According to hybrid DFT (HSE06), Cu2MgSiSe2Te2 (C2) has a computed E_gap of 1.86 eV.